First-principles data

1. Nb2CrMn3Ru6 (space group C2/m): HSE06 calculated VBM–CBM gap 0.00 eV
2. P4Te3 (space group R-3m): HSE06+D3(BJ) calculated VBM–CBM gap 0.00 eV
3. α-SnS, ε_biax = -0.8% in the (001) plane: LC-ωPBE calculated VBM–CBM gap 5.31 eV; vs experimental value: unstrained SnS (orthorhombic, Pnma): band gap = 1.09 eV (300 K)
4. TiTaFeCo (space group F-43m): BLYP calculated VBM–CBM gap 0.00 eV
5. trigonal Zr2PdMn3Al2 (space group P3m1), ε_biax = +0.8% in the (10-10) plane: HSE06 calculated VBM–CBM gap 0.00 eV
6. tetragonal K2CaCl4 (space group I4/mmm): HSE06 calculated VBM–CBM gap 6.05 eV
7. rhombohedral Ag3ZrF7 (space group R3m): r²SCANh calculated VBM–CBM gap 2.80 eV
8. tetragonal Pd5Li2Sb (space group I4/mmm), lattice parameters set to Pd5Cu2Sb values: HSE06 calculated VBM–CBM gap 0.00 eV